First-principles data

HSE06 on r2SCAN+rVV10 geometries gives a free-standing (001) slab of monoclinic (P21/c) HfO2 with 6 cation layers (uncapped, biaxial strain: +3%) (remark: this method missed its lab check; the k-mesh can miss a band edge) a depth of the bulk valence band maximum below the average of the two surface vacuum levels of 8.26 eV.
one-shot HSE06 on r2SCAN+rVV10 orbitals and geometries predicts that an isolated slab with 8 metal-atom layers built from bulk ferroelectric Pca21 Hf0.5Zr0.5O2 in the (111) orientation (polar axis: c, ordering: alternate Hf/Zr planes, positive face: F⁻ added, negative face: O → F, count on each face: 1 per 45 Å² cell) (remark: not checked against measurements; the k-mesh can miss a band edge) has an ionization energy (IE) of the surface toward which the polarization points of 8.16 eV, an E_vac − E_VBM at the negative polar surface of 7.45 eV, an electron affinity χ of the positively poled surface of 2.86 eV, an electron affinity χ of the negatively poled surface of 2.15 eV and a computed band gap Eg (counting any surface states) of 5.3 eV.
one-shot HSE06 on r2SCAN+rVV10 orbitals and geometries predicts that a free-standing (-111) film of 5 cation layers cut from monoclinic (P21/c) ZrO2 (with 3 HCl taken up on each face per 44 Å² cell) (remark: this method missed its lab check; sensitive to the arrangement of H; the k-mesh can miss a band edge) has a depth of the bulk valence band maximum below the average of the two surface vacuum levels of 9.50 eV.
one-shot HSE06 on r2SCAN+rVV10 orbitals and geometries gives a free-standing (101) film of 6 cation layers cut from rutile (P42/mnm) GeO2 (2×1 cell, with 2 HCl taken up on each face per 46 Å² cell) (remark: not checked against measurements; sensitive to the arrangement of H; the k-mesh can miss a band edge) an energy from the valence band maximum to the vacuum level (average of both surfaces) of 8.93 eV, an electron affinity referenced to the mean vacuum level of the two surfaces of 5.28 eV and a computed band gap Eg (counting any surface states) of 3.7 eV.
r2SCAN+rVV10 gives a (0001) slab in vacuum with 6 cation layers cleaved from bulk wurtzite AlN (space group P6_3mc) (2 each of F⁻ and H⁺ adsorbed on the positive and negative surfaces, respectively, per 2×2 cell of 33 Å²) (remark: not checked against measurements; sensitive to the arrangement of H; the k-mesh can miss a band edge) an ionization energy (IE) of the surface toward which the polarization points of 5.57 eV, an E_vac − E_VBM at the negative polar surface of 5.06 eV, an electron affinity χ of the positively poled surface of 4.49 eV, an electron affinity χ of the negatively poled surface of 3.98 eV and a computed band gap Eg (counting any surface states) of 1.1 eV.
one-shot HSE06 on r2SCAN+rVV10 orbitals and geometries gives the 5-cation-layer brookite TiO2(100) slab in vacuum (hkl relative to a 9.2 Å × 5.4 Å × 5.1 Å cell, unpassivated) (remark: this method missed its lab check; the k-mesh can miss a band edge) an ionisation energy from the bulk band edge (face with the higher vacuum level) of 8.90 eV and an ionisation potential from the bulk valence band maximum at the lower-vacuum-level face of 8.74 eV.
HSE06 on r2SCAN+rVV10 geometries predicts that a free-standing (100) film of 2 cation layers cut from body-centred tetragonal (P42/mnm) ZnO (hkl relative to a 5.5 Å × 5.5 Å × 3.3 Å cell, unpassivated) (remark: not checked against measurements; the k-mesh can miss a band edge) has an energy from the valence band maximum to the vacuum level (average of both surfaces) of 6.29 eV, an electron affinity referenced to the mean vacuum level of the two surfaces of 3.19 eV and a computed band gap Eg (counting any surface states) of 3.1 eV.
one-shot HSE06 on r2SCAN+rVV10 orbitals and geometries gives a freestanding (110)-oriented cubic fluorite CeO2 (Fm-3m) film 8 cation layers thick (uncapped, biaxial strain: -2%) (remark: this method missed its lab check; the k-mesh can miss a band edge) a depth of the bulk valence band maximum below the average of the two surface vacuum levels of 5.92 eV.